Computed values

## Y2ZnMnO6 in P21/c
HSE06 results
largest sphere-integrated Mn moment magnitude: 2.63 Bohr magnetons

## Pb₂Zn₂KRb₃ in Pm
r2SCAN shifted to the HSE06 gap results
theoretical onset–gap separation (E_onset − E_gap): 0.36 eV
direct absorption onset at α = 10 μm⁻¹: 1.48 eV
589 nm absorption coefficient due to k-conserving transitions: 68 per μm
ideal solar cell efficiency for a 0.5 μm thick absorber with direct absorption only: 10.7 %

## Mo₅Ta₄Zr in P4/mmm
r2SCAN results
real part of the relative permittivity at 633 nm: -3.1
imaginary permittivity ε″ at 633 nm: 16

## PdLaAs₂ in Cmcm
r2SCAN results
occupation n_5d per La atom: 2.0
occupation n_4f per La atom: 0.2
occupied La 4f band center relative to the Fermi level: -1.70 eV
occupation n_4d per Pd atom: 9.2
occupied Pd 4d band center relative to the Fermi level: -3.80 eV
occupation n_4s per As atom: 1.6

## Sr3YTe4 in Cmmm
r2SCAN+rVV10 results
real part of the relative permittivity at 633 nm: 4.2
imaginary permittivity ε″ at 633 nm: 0.73

## ZrNi in Pnma
r2SCAN results
unscreened Drude plasma frequency ħω_p: 3.28 eV
minimum unscreened plasma energy over polarizations: 2.83 eV
energy of the lowest plasmon mode: 16.23 eV
solar absorptance of an opaque sample: 41 %
fraction of daylight transmitted by a 10-nm-thick film: 21 %
hyperbolic window width: 0.00 eV

## Ni₂MnCr in I4/mmm
r2SCAN results
elastic stiffness constant C11: 227 GPa
elastic stiffness constant C12: 109 GPa
elastic stiffness constant C13: 123 GPa
elastic stiffness constant C33: 280 GPa
elastic stiffness constant C44: 146 GPa
elastic stiffness constant C66: 130 GPa

## C₁₅H₁₆N₂OS in P2₁
r2SCAN+rVV10 shifted to the HSE06 gap results
refractive index for 589 nm light polarised parallel to the b-axis: 1.79
real part of the refractive index at 589 nm with the electric field 19° off the a axis: 1.80
index of refraction at 589 nm for light polarized 19° from the c-axis: 1.90

## Zn₃Mg₂ in Cmce
r2SCAN results
closest Zn–Zn contact distance: 2.47 Å
shortest Mg–Zn distance: 2.80 Å

## CaSbCl6 in C2/m
r2SCAN+rVV10 results
electron m* at 15° relative to the a–b plane normal: 5.0 m_e
electron mass 15° off the a-axis: 7.3 m_e
b-axis electron effective mass: 9.5 m_e

## CrMg₃H₈ in P2₁2₁2₁
r2SCAN results
volume per atom: 8.0 Å^3/atom

## SrRh2Cu4 in I4/mmm
r2SCAN results
mean Sr Bader volume: 15.8 Å^3
mean Rh Bader volume: 17.9 Å^3
mean Cu Bader volume: 13.7 Å^3